Calculated properties

Formula & Case & Method & Remark & Result \\
\hline
hydroxylated β-Ga2O3(010), with 5.8 terminal OH and 5.8 bridging OH per nm² & etch step *Ga + *OH + HF(g) → *Ga-F + H2O(g) (HF turning OH into H2O), 1.37 nm² supercell & r2SCAN+rVV10 & not checked against measurements & activation barrier relative to the adsorbed reactants 0.17 eV; ΔETS vs. isolated reactants -0.72 eV; activation energy of the reverse reaction starting from the adsorbed products 0.54 eV \\
α-cristobalite SiO2(101) with 4.9 single silanols per nm² & reaction O-Hf(NEtMe)3* → O-Hf(NEtMe)(NMeCHMe)* + HNEtMe (hydrogen transfer between ligands; following O-H* + Hf(NEtMe)4 → O-Hf(NEtMe)3* + HNEtMe; the grafted Hf is bonded to one O and one OH of the surface), 1.63 nm² cell & ωB97M-V//r2SCAN+rVV10 & not checked against measurements & activation energy 1.61 eV \\
F-terminated Si(100)-(2×1), one F per dimer atom & etch step (*O)2(*SiF)SiF + F(g) → (*O)(*SiF)SiF2 + *O• (F• breaking the Si-O back bond, from the Si side; O inserted in two of its back bonds), surface unit cell of 1.18 nm² & rev-vdW-DF2//r2SCAN+rVV10 & r2SCAN+rVV10 missed its lab check on barriers; a barrierless path may exist; its electronic state is in doubt; semilocal DFT tends to lower or remove radicals' barriers; the saddle covers only a later part of the step & activation barrier relative to the initial state 0.09 eV; ΔETS (relative to the separated reactants) -3.37 eV; overall barrier (largest rise from any state to a later one) 0.09 eV \\
clean Mo(110) surface & reaction aniline → NHPh* + H* (by N-H scission), 1.12 nm² surface unit cell & RPBE//r2SCAN+rVV10 & r2SCAN+rVV10 missed its lab check on barriers & activation energy from the adsorbed state 0.86 eV; saddle-point energy relative to the isolated reactants -0.42 eV \\
hydroxylated α-Al2O3(0001), with 15.3 bridging OH per nm² & reaction O-H* + Ru(EtCp)(dmpd) → O-Ru(EtCp)* + Hdmpd (first ligand exchange; dmpd = 2,4-dimethylpentadienyl), 1.37 nm² cell & rev-vdW-DF2//r2SCAN+rVV10 & r2SCAN+rVV10 missed its lab check on barriers; a higher saddle may lie on the way; a lower path may exist; the saddle covers only part of the step & activation barrier relative to the adsorbed state 2.88 eV; energy of the transition state above the separated reactants 1.97 eV; reverse reaction barrier relative to the adsorbed product state 0.65 eV \\
H-covered Si(001) with 2×1 reconstruction, in which the first atom is dimerized with one Sb atom & reaction H* + H* → H2(g) (recombinative desorption) at neighbouring atoms of two dimers in one row (Si-H and Si-H), no H bonded to Sb, surface unit cell of 2.36 nm² & ωB97M-V//r2SCAN+rVV10 & r2SCAN+rVV10 missed its lab check on barriers & activation energy 2.86 eV; reverse reaction barrier relative to the adsorbed product state 0.18 eV; maximum uphill energy along the full pathway through desorption, from any state to any later one 2.86 eV \\
GeO2 (amorphous) & reaction Ge-O + H2O → Ge-OH + H-O of one molecule with one Ge-O bond, avg. over 3 typical bond sites & rev-vdW-DF2 on r2SCAN+rVV10 geometries & barely checked against measurements; a learned potential made the glass; probably about 0.2 eV too low, to judge by coupled cluster on molecules; at some sites the attacked bond doesn't fully break; at some sites it includes the molecule's move from another atom, where it may react more easily & ETS − E(lowest state of the molecule beside the bond) 1.33 eV \\
disordered RuO2 layer on Ru(0001), with 3.8 OH per nm² (a model of ruthenium's native oxide) & reaction OH* + H2 → H* + H2O, 1.57 nm² cell & optB88-vdW//r2SCAN+rVV10 & r2SCAN+rVV10 missed its lab check on barriers; its electronic state is in doubt; one patch of a glass that a learned potential made & activation energy from the adsorbed state 0.61 eV; saddle-point energy relative to the isolated reactants 0.46 eV \\
fluorinated monoclinic ZrO2(-111), with 18.0 F per nm² & etch step *ZrF5 + *O + HF(g) + HF(g) → *ZrF5-F + *O-H + HF(g) (HF splitting its H-F bond over ZrF5 and O, with a second HF as the proton's relay), 1.33 nm² supercell & rev-vdW-DF2//r2SCAN+rVV10 & not checked against measurements; a higher saddle may lie on the way; other bonds change too; the barrier may be largely the molecule's release from another site; the saddle covers only a later part of the step; the surface is metastable, as it has a lower form & activation barrier relative to the adsorbed reactants 1.70 eV; ΔETS vs. isolated reactants 0.45 eV \\
fluorinated w-ZnO(10-10) (11.9 F/nm²) & ligand transfer F* + HCOOH → HCOO* + HF, which hands HCOO to a top Zn atom (originally bonded to 4 F and 1 O), surface unit cell of 1.34 nm² & rev-vdW-DF2//r2SCAN+rVV10 & r2SCAN+rVV10 missed its lab check on barriers; a lower path may exist; the surface is metastable, as it has a lower form & activation barrier relative to the adsorbed state 0.55 eV; ΔETS (relative to the separated reactants) -0.37 eV; activation energy of the reverse reaction, measured from the adsorbed products 0.08 eV; effective activation energy Ea,eff (largest uphill climb from any state to a later one, desorption included) 0.82 eV \\
HfF4(100) surface with one added formula unit of HfF4 & ligand transfer F* + Hhfac → hfac* + HF, which hands hfac to the added Hf atom (originally bonded to 6 F), surface unit cell of 1.52 nm² & rev-vdW-DF2//r2SCAN+rVV10 & r2SCAN+rVV10 missed its lab check on barriers; a lower path may exist & activation barrier relative to the adsorbed state 0.89 eV; ΔETS (relative to the separated reactants) -0.11 eV; activation energy of the reverse reaction, measured from the adsorbed products 0.26 eV \\
β-Si3N4(0001) with surface group densities of 6.0 nm⁻² for OH and 6.0 nm⁻² for NH & etch step (*N)2(*NH)Si(OH) + H2O(g) → (*N)2Si(OH)2···*NH2 (H2O adding across the Si-N back bond (to *NH), with a neighbouring group of the surface as the proton's relay), 1.50 nm² supercell & r2SCAN+rVV10 & this method missed its lab check on barriers; the surface is metastable, as it has a lower form & activation barrier relative to the adsorbed reactants 1.81 eV; ΔETS vs. isolated reactants 1.17 eV; backward barrier 0.28 eV \\